Calculated properties

formula & space group & theory & result \\
\hline
VMnKTe₃ & #11 & r2SCAN+rVV10 shifted to the HSE06 gap & long-wavelength refractive index 3.28; clamped-ion dielectric permittivity ε(∞) 10.8; refractive index n (λ = 589 nm) 2.99; Δn(λ → ∞) 0.928; birefringence (λ = 589 nm) 0.308; direct absorption edge (α = 1 μm⁻¹) 0.57 eV \\
MgCs₂GeS₄ & #70 & r2SCAN+rVV10 shifted to the HSE06 gap & long-wavelength refractive index 1.93; clamped-ion dielectric permittivity ε(∞) 3.73; refractive index n (λ = 589 nm) 1.99; Δn(λ → ∞) 0.060; birefringence (λ = 589 nm) 0.065; reciprocal dispersive power 24 \\
YCu3Te3 & R-3 & r2SCAN shifted to the HSE06 gap & long-wavelength refractive index 3.28; clamped-ion dielectric permittivity ε(∞) 10.7; refractive index n (λ = 589 nm) 4.36; Δn(λ → ∞) 0.144; birefringence (λ = 589 nm) 0.062; direct absorption edge (α = 1 μm⁻¹) 1.86 eV \\
GdTaO4 & I41/a & r2SCAN shifted to the HSE06 gap & long-wavelength refractive index 2.03; clamped-ion dielectric permittivity ε(∞) 4.14; refractive index n (λ = 589 nm) 2.07; Δn(λ → ∞) 0.055; birefringence (λ = 589 nm) 0.059; reciprocal dispersive power 46 \\
LiNaCsH₃ & #63 & r2SCAN shifted to the HSE06 gap & long-wavelength refractive index 1.76; clamped-ion dielectric permittivity ε(∞) 3.10; refractive index n (λ = 589 nm) 1.81; Δn(λ → ∞) 0.008; birefringence (λ = 589 nm) 0.008; reciprocal dispersive power 19 \\
HfTiNi2Sn2 & Pm & r2SCAN shifted to the HSE06 gap & long-wavelength refractive index 4.55; clamped-ion dielectric permittivity ε(∞) 20.7; refractive index n (λ = 589 nm) 4.50; Δn(λ → ∞) 0.013; birefringence (λ = 589 nm) 0.089; direct absorption edge (α = 1 μm⁻¹) 1.33 eV \\
ScBe₂CsF₈ & #148 & r2SCAN shifted to the HSE06 gap & long-wavelength refractive index 1.40; clamped-ion dielectric permittivity ε(∞) 1.95; refractive index n (λ = 589 nm) 1.40; Δn(λ → ∞) 0.002; birefringence (λ = 589 nm) 0.002; reciprocal dispersive power 99 \\
gamma-TaON & - & r2SCAN shifted to the HSE06 gap & long-wavelength refractive index 2.48; clamped-ion dielectric permittivity ε(∞) 6.13; refractive index n (λ = 589 nm) 2.61; Δn(λ → ∞) 0.201; birefringence (λ = 589 nm) 0.262; reciprocal dispersive power 15 \\
Na5EuNbP4 & Cc & r2SCAN shifted to the HSE06 gap & long-wavelength refractive index 2.57; clamped-ion dielectric permittivity ε(∞) 6.61; refractive index n (λ = 589 nm) 2.79; Δn(λ → ∞) 0.266; birefringence (λ = 589 nm) 0.328; direct absorption edge (α = 1 μm⁻¹) 1.49 eV \\
NaPbInF6 & P42nm & r2SCAN shifted to the HSE06 gap with spin–orbit coupling & long-wavelength refractive index 1.56; clamped-ion dielectric permittivity ε(∞) 2.45; refractive index n (λ = 589 nm) 1.59; Δn(λ → ∞) 0.033; birefringence (λ = 589 nm) 0.034; reciprocal dispersive power 37 \\
W₂Gd₂O₇ & #88 & r2SCAN+U shifted to the HSE06 gap & long-wavelength refractive index 2.38; clamped-ion dielectric permittivity ε(∞) 5.68; refractive index n (λ = 589 nm) 2.09; Δn(λ → ∞) 0.004; birefringence (λ = 589 nm) 0.100; direct absorption edge (α = 1 μm⁻¹) 1.19 eV \\
SrYCuS3 & Pnma & r2SCAN shifted to the HSE06 gap & long-wavelength refractive index 2.40; clamped-ion dielectric permittivity ε(∞) 5.78; refractive index n (λ = 589 nm) 2.55; Δn(λ → ∞) 0.077; birefringence (λ = 589 nm) 0.084; direct absorption edge (α = 1 μm⁻¹) 2.87 eV \\
Mn₂Sb₃O₅I₃ & #2 & r2SCAN+U+rVV10 shifted to the HSE06 gap & long-wavelength refractive index 2.26; clamped-ion dielectric permittivity ε(∞) 5.09; refractive index n (λ = 589 nm) 2.39; Δn(λ → ∞) 0.186; birefringence (λ = 589 nm) 0.268; reciprocal dispersive power 11 \\
RuS₃O₉ & #9 & r2SCAN shifted to the HSE06 gap & long-wavelength refractive index 1.95; clamped-ion dielectric permittivity ε(∞) 3.80; refractive index n (λ = 589 nm) 2.07; Δn(λ → ∞) 0.350; birefringence (λ = 589 nm) 0.507; reciprocal dispersive power 7.5 \\
Ir₂GaBa₄O₁₀ & #36 & r2SCAN shifted to the HSE06 gap & long-wavelength refractive index 2.62; clamped-ion dielectric permittivity ε(∞) 6.87; refractive index n (λ = 589 nm) 1.90; Δn(λ → ∞) 0.372; birefringence (λ = 589 nm) 0.660; direct absorption edge (α = 1 μm⁻¹) 1.27 eV \\
BiBaO₂Cl & #63 & r2SCAN shifted to the HSE06 gap & long-wavelength refractive index 1.98; clamped-ion dielectric permittivity ε(∞) 3.91; refractive index n (λ = 589 nm) 2.03; Δn(λ → ∞) 0.110; birefringence (λ = 589 nm) 0.121; reciprocal dispersive power 28 \\
NbTlOI₄ & #5 & r2SCAN+rVV10 shifted to the HSE06 gap & long-wavelength refractive index 2.79; clamped-ion dielectric permittivity ε(∞) 7.81; refractive index n (λ = 589 nm) 2.64; Δn(λ → ∞) 0.578; birefringence (λ = 589 nm) 0.414; direct absorption edge (α = 1 μm⁻¹) 1.28 eV \\
CuMn₂Fe₃P₆O₂₄ & #1 & r2SCAN+U shifted to the HSE06 gap & long-wavelength refractive index 2.05; clamped-ion dielectric permittivity ε(∞) 4.21; refractive index n (λ = 589 nm) 2.47; Δn(λ → ∞) 0.147; birefringence (λ = 589 nm) 0.419; direct absorption edge (α = 1 μm⁻¹) 1.62 eV \\
Rb3Sc2UTe6 & C2/m & r2SCAN+rVV10 shifted to the HSE06 gap & long-wavelength refractive index 2.59; clamped-ion dielectric permittivity ε(∞) 6.69; refractive index n (λ = 589 nm) 2.63; Δn(λ → ∞) 0.317; birefringence (λ = 589 nm) 0.222; direct absorption edge (α = 1 μm⁻¹) 1.26 eV \\
Np₂Ce₂N₇ & #227 & r2SCAN shifted to the HSE06 gap & long-wavelength refractive index 3.25; clamped-ion dielectric permittivity ε(∞) 10.6; refractive index n (λ = 589 nm) 3.83; direct absorption edge (α = 1 μm⁻¹) 2.01 eV; calculated absorption onset relative to the band gap 0.39 eV; direct absorption edge (α = 10 μm⁻¹) 2.63 eV \\
TlNaCl₂ & #166 & r2SCAN+rVV10 shifted to the HSE06 gap & long-wavelength refractive index 1.90; clamped-ion dielectric permittivity ε(∞) 3.61; refractive index n (λ = 589 nm) 1.95; Δn(λ → ∞) 0.053; birefringence (λ = 589 nm) 0.058; reciprocal dispersive power 23 \\
C16H12FeN8 & C2/c & r2SCAN+rVV10 shifted to the HSE06 gap & long-wavelength refractive index 1.82; clamped-ion dielectric permittivity ε(∞) 3.32; refractive index n (λ = 589 nm) 1.88; Δn(λ → ∞) 0.146; birefringence (λ = 589 nm) 0.173; reciprocal dispersive power 17 \\
Cs2RbLaCl6 & C2/m & r2SCAN+rVV10 shifted to the HSE06 gap & long-wavelength refractive index 1.60; clamped-ion dielectric permittivity ε(∞) 2.56; refractive index n (λ = 589 nm) 1.62; Δn(λ → ∞) 0.010; birefringence (λ = 589 nm) 0.011; reciprocal dispersive power 46 \\
C15H15N3S & P-1 & r2SCAN+rVV10 shifted to the HSE06 gap & long-wavelength refractive index 1.90; clamped-ion dielectric permittivity ε(∞) 3.60; refractive index n (λ = 589 nm) 1.99; Δn(λ → ∞) 0.486; birefringence (λ = 589 nm) 0.615; reciprocal dispersive power 11 \\